[scalar-relativistic MP2] two-atom system of uncharged Os and Tl in free space, zero of energy at infinitely separated atoms, lowest electronic state obtained (remark: not checked against measurements; lacks spin-orbit coupling, which matters here): pair interaction energy at an interatomic distance of 1.2 Å = 146.5 eV, pair interaction energy at an interatomic distance of 1.3 Å = 95.84 eV, pair interaction energy at an interatomic distance of 1.4 Å = 62.73 eV, pair interaction energy at an interatomic distance of 1.5 Å = 41.13 eV, pair interaction energy at an interatomic distance of 2 Å = 2.794 eV, pair interaction energy at an interatomic distance of 2.4 Å = -1.314 eV